Simulation summary

| crystal | system | theory | fluorine-nitrogen distance in the transition-state geometry, for the bond that breaks [Å] | lower bound on the barrier's imaginary frequency along the reaction coordinate at the transition state [1/cm] |
|---|---|---|---|---|
| unmodified (001) face of monoclinic-phase WO$_{3}$ | etch step NF3(g) → F (on 1 W) + NF2 (on 1 O) (NF3 breaking its N-F bond), 1.08 nm² surface cell | r2SCAN+rVV10 | 2.05 | 222 |
| clean anatase TiO$_{2}$ (101) slab | etch step NF3(g) → F (on 1 Ti) + F (on 2 Ti) + NF (on 1 O), which frees NOF, with the surface's Ti-O and Ti-O parted (NF3 breaking its N-F bond), 1.16 nm² surface cell | r2SCAN+rVV10 | 1.90 | 250 |